Computed values

Q: What does transition-state theory on r²SCAN+rVV10 give for H2 adsorbed on a full inhibitor layer of N,N-dimethylaniline (bound by PhNMe2 → C8H10N* + ½ H2; 2.0 per nm²) on bare W(110) surface (in-plane cell area 1.48 nm²) (remark: this method missed its lab check on layers' densities and losses)?
A: The base-10 logarithm of the Arrhenius A factor for non-dissociative desorption in s⁻¹ at 250 °C is 12.8, the log10 k_des (k_des in s⁻¹) for desorption of the intact molecule at 250 °C is 12.9, the log10 k_des (k_des in s⁻¹) for desorption of the intact molecule at 350 °C is 12.9 and the log10 k_des (k_des in s⁻¹) for desorption of the intact molecule at 450 °C is 12.9.

Task: estimate the transition-state theory on r²SCAN+rVV10 result for H2 adsorbed on AlN(0001), with NH2 on three in four of the top Al atoms and NH3 on the rest, carrying the product of N-H* + MoCp2H2 → N-MoH2(C5H5)* + CpH (in-plane cell area 1.00 nm²) (remark: not checked against measurements; the polar slab has an unscreened field; the precursor's own reaction is doubtful).
Answer: base-10 logarithm of the Arrhenius A factor for non-dissociative desorption in s⁻¹ at 250 °C 13.0, log10 k_des (k_des in s⁻¹) for desorption of the intact molecule at 250 °C 13.0, log10 k_des (k_des in s⁻¹) for desorption of the intact molecule at 350 °C 13.0 and log10 k_des (k_des in s⁻¹) for desorption of the intact molecule at 450 °C 13.0

Q: What does transition-state theory on r²SCAN+rVV10 give for MoO2Cl2 adsorbed on a full inhibitor layer of (dimethylamino)dimethyl(octyl)silane (bound by SiMe2(nOct)(NMe2) → SiC12H28N* + ½ H2; 2.6 per nm²), less one molecule per cell, on bare Mo(110) surface (in-plane cell area 1.54 nm²) (remark: not checked against measurements; it binds more strongly between the inhibitors; the adsorbed precursor is ionized, so this holds only at about one per cell; with estimated vibrations)?
A: The base-10 logarithm of the Arrhenius A factor for non-dissociative desorption in s⁻¹ at 400 °C is 16.4.

Task: estimate the transition-state theory on r²SCAN+rVV10 result for H2 adsorbed on Si(100)-(2×1), with one H on each dimer atom, carrying the product of Mo(cht)(CO)3 → Mo(cht)(CO)2* + CO (in-plane cell area 1.18 nm²) (remark: not checked against measurements).
Answer: base-10 logarithm of the Arrhenius A factor for non-dissociative desorption in s⁻¹ at 250 °C 12.2, log10 k_des (k_des in s⁻¹) for desorption of the intact molecule at 150 °C 12.6, log10 k_des (k_des in s⁻¹) for desorption of the intact molecule at 250 °C 12.5, log10 k_des (k_des in s⁻¹) for desorption of the intact molecule at 350 °C 12.4 and log10 k_des (k_des in s⁻¹) for desorption of the intact molecule at 450 °C 12.4

Q: What does transition-state theory on r²SCAN+rVV10 give for H2 adsorbed on a full inhibitor layer of 1-hexyne (bound by BuCCH → C6H9* + ½ H2; 6.3 per nm²) on bare Ru(0001) surface (in-plane cell area 1.57 nm²) (remark: this method missed its lab check on layers' densities and losses)?
A: The base-10 logarithm of the Arrhenius A factor for non-dissociative desorption in s⁻¹ at 250 °C is 11.6, the log10 k_des (k_des in s⁻¹) for desorption of the intact molecule at 150 °C is 12.2, the log10 k_des (k_des in s⁻¹) for desorption of the intact molecule at 250 °C is 12.1, the log10 k_des (k_des in s⁻¹) for desorption of the intact molecule at 350 °C is 12.0 and the log10 k_des (k_des in s⁻¹) for desorption of the intact molecule at 450 °C is 11.9.